Simulation summary

DFT (r2SCAN) run on monoclinic Ga5Pt2Ti4 [P2/m] finished: average net Bader charge per Ti atom = 1.28 e, average net Bader charge per Pt atom = -1.38 e, average net Bader charge per Ga atom = -0.47 e
DFT (r2SCAN) run on B2 AlPd finished: ε2^inter(3 eV) = 9.0, ε2^inter(5 eV) = 5.1
DFT (r2SCAN) run on tetragonal SnIn2Zr9 [P4/mmm] finished: partial DOS of Zr 4d states at EF per eV and Zr atom = 0.67, partial DOS of In 5s states at EF per eV and In atom = 0.017, partial DOS of In 5p states at EF per eV and In atom = 0.25, partial DOS of Sn 5s states at EF per eV and Sn atom = 0.012, partial DOS of Sn 5p states at EF per eV and Sn atom = 0.32
r2SCAN+rVV10 run on tetragonal Bi4Pd4La [I4/m] finished: average net Bader charge per La atom = 1.59 e, average net Bader charge per Pd atom = -0.65 e, average net Bader charge per Bi atom = 0.25 e
DFT (r2SCAN) run on monoclinic Al12CuCo4 [C2/m] finished: ωp = 2.60 eV, root-mean-square Fermi velocity = 3.88 ×10⁵ m/s, electrical resistivity times electron MFP = 30.1 ×10⁻¹⁶ Ω m², minimum plasma frequency = 1.64 eV, ħω_p (max) = 3.76 eV, ρλ along the most favorable axis = 15.3 ×10⁻¹⁶ Ω m²
r2SCAN+rVV10 run on Ag2AsCl5 [P1] finished: dNN(As–Cl) = 2.20 Å, dNN(Ag–Cl) = 2.50 Å
DFT (r2SCAN) run on orthorhombic PuLi2O4 [Pnma] finished: dNN(Pu–O) = 1.87 Å, dNN(Li–O) = 1.89 Å
DFT (r2SCAN) run on orthorhombic AlZnZr3 [Cmcm] finished: Vzz(Zn) = -1.05 ×10²¹ V/m², electric field gradient asymmetry η at the zinc nucleus = 0.02, absolute value of eQV_zz/h at the zinc nucleus = 3.09 MHz, highest Zn NQR frequency = 0.928 MHz, Vzz(Al) = -0.12 ×10²¹ V/m², electric field gradient asymmetry η at the aluminum nucleus = 0.07
r2SCAN+rVV10 run on triclinic C11H11AgN2O3S [P-1] finished: ΔHf = -0.19 eV/atom
DFT (r2SCAN) run on tetragonal PtFeHf2 [P4/mmm] finished: absorption cross section per unit volume of a small sphere in water from 400 to 700 nm = 16 μm²/μm³, absorption cross section per unit volume of a small sphere in water from 700 to 1350 nm = 7.0 μm²/μm³
DFT (r2SCAN) run on orthorhombic Cu4Tm3Si4 [Immm] finished: closest Si–Si contact distance = 2.40 Å, dNN(Cu–Si) = 2.42 Å, dNN(Tm–Si) = 2.88 Å, dNN(Tm–Cu) = 2.90 Å
r2SCAN+U run on SrW4O12 [Im-3m] finished: absorption cross section per unit volume of a small sphere in water from 400 to 700 nm = 2.7 μm²/μm³, absorption cross section per unit volume of a small sphere in water from 700 to 1350 nm = 48 μm²/μm³
DFT (r2SCAN) run on monoclinic CaTl2K3O6 [C2/m] finished: volume per atom = 15.8 A^3/atom
r2SCAN+U run on Ce2Th3O9 [I-4m2] finished: net magnetization = 0.14 Bohr magnetons per atom
DFT (r2SCAN) run on BaRhIrSi2 [I-4m2] finished: ε2^inter(0.5 eV) = 22, ε2^inter(0.75 eV) = 22, ε2^inter(1 eV) = 18, ε2^inter(1.25 eV) = 19, ε2^inter(1.5 eV) = 22, ε2^inter(2 eV) = 12
DFT (r2SCAN) run on monoclinic MgH2Se2O8 [P2_1/c] finished: stiffness coefficient c44 = 23.1 GPa, stiffness coefficient c55 = 18.9 GPa, stiffness coefficient c66 = 30.7 GPa, stiffness coefficient c15 = 1.2 GPa, stiffness coefficient c25 = 3.4 GPa, stiffness coefficient c35 = -2.5 GPa